DFT results

Crystal	Functional	Remark	Result
P-3m1 SiTe2(10-10) on Fm-3m PbSe(111), fit 3	r2SCAN+rVV10 with HSE06 band edges	this method failed a lab check: a barrier's change between two metals on one substrate	hole barrier height -0.250 eV
AlSb/In0.3125Ga0.6875As0.1875Sb0.8125, coherently strained to (001)-oriented AlSb	HSE06 + spin-orbit coupling	-	CBM of In0.3125Ga0.6875As0.1875Sb0.8125 relative to AlSb -0.884 eV; VBM of AlSb relative to In0.3125Ga0.6875As0.1875Sb0.8125 -0.404 eV; calculated band gap Eg of AlSb 1.54 eV; calculated band gap Eg of In0.3125Ga0.6875As0.1875Sb0.8125 0.255 eV
Pt6Si5(001) [P2_1/m] on BeS(111)B [F-43m]	r2SCAN+rVV10 with HSE06 band edges	this method failed a lab check: a barrier's change between two metals on one substrate	electron barrier height 1.63 eV; hole barrier height 2.45 eV
Pt(111)/matlockite-structured BiOCl(001) interface	r2SCAN+rVV10	this method failed a lab check: a work of adhesion's change between two substrates	interfacial work of separation 0.490 J/m^2; work of adhesion (capped at twice the metal surface energy) 0.487 J/m^2
vertical PdS2/HfSSe heterostructure of monolayers	HSE06 with r2SCAN's spin-orbit shift	-	calculated band gap Eg of HfSSe 1.41 eV; calculated band gap Eg of PdS2 2.21 eV
interface between Ti5Si3 and ZnTe(001)	r2SCAN	-	areal energy density of the interface 0.970 J/m^2
Sr0.5Pb0.5ZrO3/BaZrO3 on BaZrO3(001)	a dielectric-dependent hybrid + spin-orbit coupling	-	VBM of Sr0.5Pb0.5ZrO3 relative to BaZrO3 0.879 eV; calculated band gap Eg of Sr0.5Pb0.5ZrO3 4.47 eV; calculated band gap Eg of BaZrO3 5.16 eV
InSb/In0.6875Al0.0625Ga0.25Sb, coherently strained to (001)-oriented InSb	HSE06 + spin-orbit coupling	a layer has next to no gap	CBM of In0.6875Al0.0625Ga0.25Sb relative to InSb -0.0229 eV; VBM of InSb relative to In0.6875Al0.0625Ga0.25Sb -0.0527 eV; calculated band gap Eg of InSb 0.0771 eV; calculated band gap Eg of In0.6875Al0.0625Ga0.25Sb 0.00149 eV
Pnnm In4Se3(010) on P63/mmc SrCuAs(10-10)	r2SCAN+rVV10 with HSE06 band edges	-	VBM of In4Se3 relative to SrCuAs -0.940 eV; CBM of In4Se3 relative to SrCuAs -0.841 eV
CdS(110) [F-43m] with a TiCoSb(110) [F-43m] overlayer	r2SCAN+rVV10	-	interfacial work of separation 1.94 J/m^2; closest atomic contact across the interface 2.25 angstrom; interface dipole -0.493 eV
MoTeSe on MoSTe	r2SCAN+rVV10 with HSE06 band edges	this method failed a lab check: barrier for holes	VBM of MoSTe relative to MoTeSe 0.927 eV
GaAs(110) [F-43m] with a BaZrN2(001) [P4/nmm] overlayer, coincidence cell 2	r2SCAN+rVV10	-	interfacial work of separation 0.413 J/m^2; closest atomic contact across the interface 3.39 angstrom; interface dipole -1.89 eV
Fd-3m ZnGa2O4(111) on Cm InGa3N4(010) [wurtzite (11-20)]	r2SCAN+rVV10 with HSE06 band edges	-	VBM of ZnGa2O4 relative to InGa3N4 -1.29 eV; CBM of ZnGa2O4 relative to InGa3N4 0.945 eV
film of Ga3PO7(11-20) [R3m] on K2SnCl6(100) [Fm-3m]	r2SCAN+rVV10 with HSE06 band edges	-	VBM of Ga3PO7 relative to K2SnCl6 -0.299 eV
R-3 CaPdF6(01-12) on Cmcm Ta3N5(110)	r2SCAN+rVV10 with HSE06 band edges	-	VBM of CaPdF6 relative to Ta3N5 -3.67 eV; CBM of CaPdF6 relative to Ta3N5 -1.47 eV
Au(111) on N-ended Ta2N(−12−11) (ε-Fe2N structure)	r2SCAN+rVV10	-	contact angle 10.6 °; metal–substrate distance 1.73 angstrom
Ti5Si3(10-10) [P6_3/mcm] with a WC(10-10) [P-6m2] overlayer	r2SCAN+rVV10	-	interfacial work of separation 4.97 J/m^2; closest atomic contact across the interface 1.99 angstrom; CPD 1.75 eV
ScPt(110) [Pm-3m] with a SrRuO3(100) [Pnma] overlayer	r2SCAN+rVV10	-	interfacial work of separation 3.09 J/m^2; closest atomic contact across the interface 1.88 angstrom; CPD 1.19 eV
film of LaSeF(10-10) [P6_3/mmc] on SnO(001) [P4/nmm]	r2SCAN+rVV10 with HSE06 band edges	-	VBM of LaSeF relative to SnO -1.04 eV; CBM of LaSeF relative to SnO 1.16 eV
YScO3(001) [Pnma] with a NiB(110) [Cmcm] overlayer	r2SCAN+rVV10	-	closest atomic contact across the interface 1.88 angstrom; interface dipole 0.0462 eV
film of La4Ti3O12(10-14) [R-3] on Ge(100) [Fd-3m]	r2SCAN+rVV10 with HSE06 band edges	-	VBM of La4Ti3O12 relative to Ge -3.28 eV; CBM of La4Ti3O12 relative to Ge 0.541 eV
ZrO2(11-1) [P2_1/c] with a TaTe4(100) [P4/mcc] overlayer	r2SCAN+rVV10	this method failed a lab check: work of separation	interfacial work of separation 0.423 J/m^2
In0.5Al0.3125Ga0.1875As/In0.9375Ga0.0625As0.3125P0.6875 on InP(001)	HSE06 + spin-orbit coupling	-	CBM of In0.9375Ga0.0625As0.3125P0.6875 relative to In0.5Al0.3125Ga0.1875As -0.158 eV; VBM of In0.5Al0.3125Ga0.1875As relative to In0.9375Ga0.0625As0.3125P0.6875 0.0816 eV; calculated band gap Eg of In0.5Al0.3125Ga0.1875As 1.11 eV; calculated band gap Eg of In0.9375Ga0.0625As0.3125P0.6875 1.04 eV
Au(111) [Fm-3m] with a TiAl3(101) [I4/mmm] overlayer	r2SCAN+rVV10	-	interfacial work of separation 3.29 J/m^2; closest atomic contact across the interface 2.50 angstrom; CPD -0.815 eV
Pm-3m ScRh3(111) on P63/mmc Zr(0001)	r2SCAN+rVV10	-	interfacial work of separation 4.91 J/m^2; closest atomic contact across the interface 2.63 angstrom; CPD -0.0869 eV
I4/m Hf5Te4(110) on Fm-3m Au(100), fit 3	r2SCAN+rVV10	-	interfacial work of separation 1.75 J/m^2; closest atomic contact across the interface 2.76 angstrom; CPD -1.67 eV
CaPdF6(01-12) [R-3] with a ZrB2(11-20) [P6/mmm] overlayer	r2SCAN+rVV10	this method failed a lab check: work of separation	interfacial work of separation 4.00 J/m^2
P3121 GeO2(10-10) on I-42d CuBS2(103)	r2SCAN+rVV10	-	interfacial work of separation 1.09 J/m^2; closest atomic contact across the interface 1.33 angstrom; interface dipole 1.23 eV
GaN–amorphous Al0.9P0.1O1.6 interface	r2SCAN with hybrid band edges	a learned potential made the glass; this method failed a lab check: barrier for electrons	conduction-edge offset (Al0.9P0.1O1.6 minus GaN) 2.93 eV
Al4C3(0001) [R-3m] with a Ni2In3(0001) [P-3m1] overlayer	r2SCAN+rVV10	this method failed a lab check: work of separation	interfacial work of separation 0.700 J/m^2
Fm-3m Au(111) on P63/mmc MoS2(0001)	r2SCAN+rVV10	-	closest atomic contact across the interface 2.87 angstrom; interface dipole 0.481 eV
Na3OCl(100) [Pm-3m] with a ScN(100) [Fm-3m] overlayer	r2SCAN+rVV10	-	interfacial work of separation 1.48 J/m^2; closest atomic contact across the interface 2.19 angstrom; interface dipole 1.69 eV